DFT results

compound; symmetry; system; method; remark; result
Al7GaN4P4; Pm; +4.5% shear strain between [010] and [001]; PET-OMat-S+D3(BJ) (machine-learned potential); -; "E(ε) − E(0) 5.551 meV atom⁻¹; shear stress σs 2.631 GPa"
Au2Pb; Fd-3m; -1.6% equibiaxial strain in (001); r²SCAN; doubtful: the k-mesh, or the interpolation on it, may be too coarse; "E(ε) − E(0) 4.205 meV atom⁻¹; mean biaxial stress (tension positive) -1.984 GPa"
MgCd3Zn2O6; Cm; +1.6% biaxial (001) strain at constant perpendicular cell length; PBE; doubtful; E(ε) − E(0) 5.244 meV atom⁻¹
T′-Nd2CuO4; I4/mmm; -3% biaxial strain in the (001) plane; r²SCAN; doubtful: it includes the strain energy of another functional's geometry; E(ε) − E(0) 18.83 meV atom⁻¹
Ta2Nb3N5; P-6m2; +0.8% equibiaxial strain in (0001); PBEsol; -; "E(ε) − E(0) 3.172 meV atom⁻¹; mean biaxial stress (tension positive) 6.135 GPa"
HfZr2Nb2N5; Cm; uniaxially strained by -3% along [010]; PBEsol; doubtful; E(ε) − E(0) 13.11 meV atom⁻¹
HgZn3S2Se2; Cm; -1.5% uniaxial strain along [100]; PBEsol; -; "E(ε) − E(0) 1.481 meV atom⁻¹; longitudinal stress in uniaxial tension (+) or compression (−) -1.225 GPa"
GaAl3N4; C2/m; +1% equibiaxial strain in (001); SevenNet-0+D3(BJ) (machine-learned potential); -; "E(ε) − E(0) 2.447 meV atom⁻¹; mean biaxial stress (tension positive) 3.863 GPa"